First-principles data

Task: estimate the HSE06 (partly with r²SCAN force constants) + T-matrix and Boltzmann transport result for Cu incorporated on the C sublattice (Cu$_{\mathrm{C}}$) in 4H-SiC (4H polytype, C k site, charge state +3, Cu relaxed off-site, free-carrier scattering neglected, defect concentration 1×10²⁰ cm⁻³, directionally averaged) (remark: the same calculation in r2SCAN missed its lab check on dopants that give free carriers; the defect's scattering is probably a little low; may not be converged in the phonon mesh; from a small supercell, whose images affect the defect strongly).
Answer: LTC at room temperature with the defect modelled solely by changes in interatomic force constants 181 W m-1 K-1